First-principles data

formula & symmetry & theory & result \\
\hline
potassium hexafluoroiodate (KIF6) & R-3, rhombohedral & r2SCAN meta-GGA & conduction-band density of states effective mass 11.86 m₀; electron effective mass in the lightest direction 3.98 m₀; largest principal value of the conduction-band effective mass tensor 5.01 m₀; energy separation to the next conduction band at the CBM 0.22 eV; hole DOS mass 9.40 m₀; m_h* along the lightest direction 4.22 m₀ \\
Ba1 Bi1 I1 O2 & Cmcm, orthorhombic & r2SCAN meta-GGA & conduction-band density of states effective mass 0.88 m₀; electron effective mass in the lightest direction 0.39 m₀; largest principal value of the conduction-band effective mass tensor 2.76 m₀; energy separation to the next conduction band at the CBM 0.75 eV; hole DOS mass 5.11 m₀; m_h* along the lightest direction 1.27 m₀ \\
tellurium chloride pentafluoride (TeClF5) & P1, triclinic & r2SCAN+rVV10 & conduction-band density of states effective mass 1.17 m₀; electron effective mass in the lightest direction 0.77 m₀; largest principal value of the conduction-band effective mass tensor 1.84 m₀; energy separation to the next conduction band at the CBM 5.00 eV; hole DOS mass 17.23 m₀; m_h* along the lightest direction 5.43 m₀ \\
calcium mercury fluoride CaHg2F6 & I4/mmm, tetragonal & r2SCAN+rVV10 & conduction-band density of states effective mass 0.44 m₀; electron effective mass in the lightest direction 0.43 m₀; largest principal value of the conduction-band effective mass tensor 0.50 m₀; energy separation to the next conduction band at the CBM 2.63 eV; hole DOS mass 20.33 m₀; m_h* along the lightest direction 8.52 m₀ \\
lithium indium fluoride LiInF4 & Pbcn, orthorhombic & r2SCAN+rVV10 & conduction-band density of states effective mass 0.58 m₀; electron effective mass in the lightest direction 0.57 m₀; largest principal value of the conduction-band effective mass tensor 0.60 m₀; energy separation to the next conduction band at the CBM 0.99 eV; hole DOS mass 10.71 m₀; m_h* along the lightest direction 4.15 m₀ \\
cesium thallium tin chloride CsTlSnCl6 & F-43m, cubic & r2SCAN+rVV10 & conduction-band density of states effective mass 0.50 m₀; electron effective mass in the lightest direction 0.51 m₀; largest principal value of the conduction-band effective mass tensor 0.51 m₀; energy separation to the next conduction band at the CBM 3.99 eV; hole DOS mass 9.18 m₀; m_h* along the lightest direction 2.08 m₀ \\
thallium indium fluoride TlInF6 & R-3, rhombohedral & r2SCAN+rVV10 & conduction-band density of states effective mass 0.52 m₀; electron effective mass in the lightest direction 0.49 m₀; largest principal value of the conduction-band effective mass tensor 0.55 m₀; energy separation to the next conduction band at the CBM 5.00 eV; hole DOS mass 11.07 m₀; m_h* along the lightest direction 2.65 m₀ \\
B1 Br1 O3 Pb2 & P321, trigonal & r2SCAN+rVV10 & conduction-band density of states effective mass 1.95 m₀; electron effective mass in the lightest direction 0.79 m₀; largest principal value of the conduction-band effective mass tensor 0.95 m₀; energy separation to the next conduction band at the CBM 1.46 eV; hole DOS mass 4.04 m₀; m_h* along the lightest direction 1.08 m₀ \\
Pb2Zn(BO3)2 & R-3 & r2SCAN meta-GGA & conduction-band density of states effective mass 4.15 m₀; electron effective mass in the lightest direction 0.73 m₀; largest principal value of the conduction-band effective mass tensor 38.12 m₀; energy separation to the next conduction band at the CBM 1.39 eV; hole DOS mass 7.82 m₀; m_h* along the lightest direction 1.36 m₀ \\
Pb2Sn(PO4)2 & C2/c & r2SCAN meta-GGA & conduction-band density of states effective mass 1.65 m₀; electron effective mass in the lightest direction 0.52 m₀; largest principal value of the conduction-band effective mass tensor 2.87 m₀; energy separation to the next conduction band at the CBM 1.06 eV; hole DOS mass 7.58 m₀; m_h* along the lightest direction 1.87 m₀ \\
zinc tungstate (ZnWO4) & I-4, tetragonal & r2SCAN meta-GGA & conduction-band density of states effective mass 2.75 m₀; electron effective mass in the lightest direction 2.66 m₀; largest principal value of the conduction-band effective mass tensor 3.39 m₀; energy separation to the next conduction band at the CBM 0.23 eV; hole DOS mass 28.27 m₀; m_h* along the lightest direction 12.51 m₀ \\
zinc beryllium oxide ZnBeO2 & Pna2_1, orthorhombic & r2SCAN+rVV10 & conduction-band density of states effective mass 0.39 m₀; electron effective mass in the lightest direction 0.37 m₀; largest principal value of the conduction-band effective mass tensor 0.43 m₀; energy separation to the next conduction band at the CBM 3.65 eV; hole DOS mass 3.00 m₀; m_h* along the lightest direction 1.42 m₀ \\
thallium tin fluoride TlSnF3 & R3c, rhombohedral & r2SCAN meta-GGA & conduction-band density of states effective mass 2.08 m₀; electron effective mass in the lightest direction 0.91 m₀; largest principal value of the conduction-band effective mass tensor 0.98 m₀; energy separation to the next conduction band at the CBM 0.79 eV; hole DOS mass 3.57 m₀; m_h* along the lightest direction 2.06 m₀ \\
BiCdO2Cl & P21/m & r2SCAN+rVV10 & conduction-band density of states effective mass 0.72 m₀; electron effective mass in the lightest direction 0.46 m₀; largest principal value of the conduction-band effective mass tensor 0.96 m₀; energy separation to the next conduction band at the CBM 0.96 eV; hole DOS mass 3.66 m₀; m_h* along the lightest direction 1.77 m₀ \\
hafnium tin oxide HfSnO4 & Pmmm, orthorhombic & r2SCAN+rVV10 & conduction-band density of states effective mass 0.34 m₀; electron effective mass in the lightest direction 0.29 m₀; largest principal value of the conduction-band effective mass tensor 0.46 m₀; energy separation to the next conduction band at the CBM 1.76 eV; hole DOS mass 1.76 m₀; m_h* along the lightest direction 1.71 m₀ \\
sodium hexafluoroplumbate (Na2PbF6) & P-31m, trigonal & r2SCAN+rVV10 & conduction-band density of states effective mass 0.86 m₀; electron effective mass in the lightest direction 0.86 m₀; largest principal value of the conduction-band effective mass tensor 0.90 m₀; energy separation to the next conduction band at the CBM 5.00 eV; hole DOS mass 24.91 m₀; m_h* along the lightest direction 9.59 m₀ \\
ordered In0.5Al0.5F3 & R-3, rhombohedral & r2SCAN+rVV10 & conduction-band density of states effective mass 0.60 m₀; electron effective mass in the lightest direction 0.57 m₀; largest principal value of the conduction-band effective mass tensor 0.62 m₀; energy separation to the next conduction band at the CBM 5.00 eV; hole DOS mass 13.07 m₀; m_h* along the lightest direction 6.20 m₀ \\
Be3Ga7AlI16 & P1 & r2SCAN+rVV10 & conduction-band density of states effective mass 0.81 m₀; electron effective mass in the lightest direction 0.45 m₀; largest principal value of the conduction-band effective mass tensor 1.35 m₀; energy separation to the next conduction band at the CBM 0.05 eV; hole DOS mass 1.94 m₀; m_h* along the lightest direction 0.84 m₀ \\
YBiO2Cl2 & P4/nmm & r2SCAN+D4 & conduction-band density of states effective mass 0.53 m₀; smallest vertical gap to the next band up among states near the conduction band edge 0.02 eV; electron effective mass in the lightest direction 0.34 m₀; largest principal value of the conduction-band effective mass tensor 1.56 m₀; energy separation to the next conduction band at the CBM 0.14 eV; hole DOS mass 4.27 m₀ \\